r2SCAN predicts that potassium calcium tin sulfide (K$_{2}$CaSn$_{2}$S$_{4}$) [C2/m] has an average electron effective mass of 0.46 m_e.

r2SCAN gives Zr3Ir2RhAl3 [P-62m] an electronic DOS in a window of about ±0.2 eV centered on the Fermi energy of 0.534 states/eV per atom.